ordered Ge₂.₅Si₀.₅N₄ (I4̄), substitutional Ga impurity at the Ge site (site 1 of 2), substitution level 1/10
functional: MACE-MPA-0 (machine-learned potential)
substitutional energy: 0.03 eV

CuGaSe2 (P3m1), Al substituting for Ga, 1 in 9
functional: PBE+D3(BJ)
remark: doubtful: it includes the strain energy of another functional's geometry
substitutional energy: -0.46 eV

MgP₂SnS₆, substitutional Hg impurity at the P site in a sheet, substitution level 1/6
functional: SevenNet-l3i5 (machine-learned potential)
substitutional energy: 1.95 eV

D019 WCo3 (P63/mmc), Mo substituting for W, 1 in 6
functional: AM05
remark: doubtful: it includes the strain energy of another functional's geometry
substitutional energy: 0.11 eV

TaNbAl6 (C2/m), Ge substituting for Al (next to 8 Al, 1 Nb and 3 Ta), 1 in 18
functional: MACE-MPA-0 (machine-learned potential)
substitutional energy: 0.50 eV

Na₂HCl (C2/m), substitutional Se impurity at the Cl site, in-plane biaxial strain of +0.5%, (101̄0) orientation (pseudocubic {211}), 1-in-9 substitution
functional: PBE+D3(BJ)
remark: doubtful: it includes the strain energy of another functional's geometry
substitutional energy: 3.62 eV

SnPb₃TeSe₃ (Cm), substitutional Bi impurity at the Te site, substitution level 1/4
functional: PBEsol
remark: doubtful: it includes the strain energy of another functional's geometry
substitutional energy: 1.14 eV

ordered Ge₀.₅Si₀.₅O₂ (C222₁), substitutional N impurity at the O site (site 1 of 2), substitution level 1/16
functional: r2SCAN
substitutional energy: 4.96 eV

RuNiSi (Pm), substitutional Mn impurity at the Ni site (site 4 of 4), substitution level 1/8
functional: PBEsol
substitutional energy: 0.50 eV

ordered AlAs₀.₅Sb₀.₅ (P1), substitutional Se impurity at the As site (site 3 of 3), substitution level 1/6
functional: PBEsol
remark: doubtful: it includes the strain energy of another functional's geometry
substitutional energy: 0.24 eV

ZrSiC₂ (R3m), substitutional Hf impurity at the Zr site, substitution level 1/7
functional: MACE-MPA-0 (machine-learned potential)
substitutional energy: -0.27 eV

ordered Ge₀.₁₈₇₅Si₀.₈₁₂₅ (Cm), substitutional In impurity at the Si site (site 6 of 13), substitution level 1/26
functional: PBEsol
remark: doubtful: it includes the strain energy of another functional's geometry
substitutional energy: 1.25 eV